Within r²SCAN+D3(BJ)-ATM, gallium orthovanadate (GaVO4) (Cmcm) is found to have a static εr of 10.3.

Ga2Al5As7 (R3m) was studied in GGA-PBEsol (remark: doubtful), where its static εr equals 12.6.